Simulation summary

With revPBE, we obtain for lanthanum gold antimonide (LaAuSb$_{2}$) (P4/nmm) a formation energy of -0.76 eV/atom.